Simulation summary

Compound & Space group & Functional & Photon energy at which the direct absorption coefficient reaches 1 μm⁻¹ [eV] & Computed excess of the optical onset over the energy gap [eV] & Photon energy at which the direct absorption coefficient reaches 10 μm⁻¹ [eV] & α$_{direct}$ at λ = 589 nm [per μm] & Ideal solar cell efficiency for a 0.5 μm thick absorber with direct absorption only [%] \\
\hline
C$_{34}$H$_{28}$CaN$_2$O$_8$P$_2$ & C2, monoclinic & r²SCAN+rVV10 shifted to the HSE06 gap & 4.35 & 0.69 & 5.07 & 0.00 & 0.1 \\